When RhF6 adsorbed on Rh(111) precovered with 5.0 C2H5 per nm² (1.01 nm² cell) is calculated with rev-vdW-DF2, the shortest bond from adsorbate F to surface Rh is 2.08 Å and the longest Rh-F bond length within the adsorbate is 2.03 Å.